Calculated properties

crystal; system; method; remark; result
Mo(HN(CH3)2)(N(CH3)2)3N adsorbed on Mo/N-terminated β-Mo2N(001); -; rev-vdW-DF2; some starts fell apart, so it may be short-lived; "shortest Mo–N bond length between adsorbate and surface 2.11 angstrom; d_min(Mo_ads-Mo_surf) 2.58 angstrom; shortest N–Mo bond length between adsorbate and surface 1.76 angstrom; longest molybdenum-nitrogen bond length in the adsorbate 2.45 angstrom; longest carbon-nitrogen bond length in the adsorbate 1.49 angstrom"
MoF6 precursor or reactant on an unpassivated cubic TaN (100) surface, distorted; molecular adsorption, coverage 0.65 nm⁻²; r2SCAN+rVV10; "the thin slab distorts; the surface is metastable, as it has a lower form; at best metastable, as a reacted form is lower in r2SCAN+rVV10"; "shortest bond from adsorbate Mo to surface N 2.19 angstrom; shortest bond from adsorbate F to surface Ta 2.06 angstrom; largest change in Mo-F bond length on adsorption 0.307 angstrom"